DFT results

formula & system & functional & remark & result \\
\hline
(101) face of α-cristobalite SiO$_{2}$ carrying 4.9 Si-CH$_{3}$ per nm² & etch step (*O)3Si(CH3) + HF(g) + HF(g) → (*O)3SiF + CH4(g) + HF(g) (HF replacing CH3, with a second HF as the proton's relay), A$_{cell}$ = 1.63 nm² & HSE06-D3(BJ)//r2SCAN+rVV10 with a ωB97M-V cluster correction & r2SCAN+rVV10 missed its lab check on barriers & E$_{a}$ (from the adsorbed state) 2.38 eV; E$_{TS}$ (relative to separated reactants) 1.56 eV; reverse barrier height measured from the adsorbed product state 3.51 eV \\
Si(111) capped by a monolayer of Br, one on each topmost Si & etch step F(g) → F (on the site's own Si), with none of the surface's bonds parted (the first reaction of F• near the Si-Si back bond of (*Si)3SiBr), 1.15 nm² slab cell & r2SCAN+rVV10 & this method missed its lab check on barriers; a barrierless path may exist; another bond may react more easily; its electronic state is in doubt; semilocal DFT tends to lower or remove radicals' barriers; the etchant has already bound at the start; the saddle may be that of another motion & activation barrier from the start of the path 0.26 eV; E$_{TS}$ relative to the separated reactants -2.27 eV \\
H-Ge(100) surface (2×1, 1 H on each dimer atom) & etch step (*Ge)2Ge(OH)2 + H2O(g) + H2O(g) → (*Ge)Ge(OH)3 + *GeH + H2O(g) (H2O breaking the Ge-Ge back bond, with a second H2O as the proton's relay; once the site has reacted with 1 H2O), A$_{cell}$ = 1.28 nm² & HSE06-D3(BJ)//r2SCAN+rVV10 & r2SCAN+rVV10 missed its lab check on barriers & E$_{a}$ (from the adsorbed state) 2.45 eV; E$_{TS}$ (relative to separated reactants) 1.43 eV; reverse barrier height measured from the adsorbed product state 1.41 eV \\
stepped Si(001)-(2×1) with rebonded SB steps, H-terminated except at the reaction site & reaction Cl* + H* → HCl(g) (recombinative desorption) at the two atoms of the upper terrace's last dimer (Si-Cl and Ge-H), in-plane supercell area 4.73 nm² & r2SCAN+rVV10 & this method missed its lab check on barriers; no saddle was found & energy barrier 2.64 eV \\
β-Si3N4(0001) with 6.0 NH2 and 6.0 NH per nm² & reaction N-SiBr3* + NH3 → N-SiBr2(NH2)* + HBr (co-reactant's ligand exchange; following N-H* + SiBr4 → N-SiBr3* + HBr; the grafted Si is bonded to one NH of the surface), 1.50 nm² cell & r2SCAN+rVV10 & this method missed its lab check on barriers & activation energy E$_{a}$ measured from the adsorbed state 0.60 eV; energy of the transition state with respect to the infinitely separated reactants 0.15 eV; backward barrier from an intermediate 0.51 eV; overall activation energy (maximum energy increase from any state to any later state, including desorption) 0.72 eV \\